Simulation summary

## RuCuP (space group Pmn2₁)
r2SCAN results
elastic constant (C44): 53.6 GPa
elastic constant (C55): 106 GPa
elastic constant (C66): 41.9 GPa